DFT results

Tm2FeC4 (Ibam) by DFT (r2SCAN) (remark: 4f moments left out) → net spin moment 0.00 μB per atom
monoclinic Ge<sub>2</sub>MoO<sub>7</sub> (#4) by r²SCAN+rVV10 → net spin moment 0.00 μB per atom
monoclinic TiAlScO<sub>5</sub> (#8) by DFT (r2SCAN) → net spin moment 0.00 μB per atom
SrFe2O5 (C2/c) by r²SCAN+U → net spin moment 0.00 μB per atom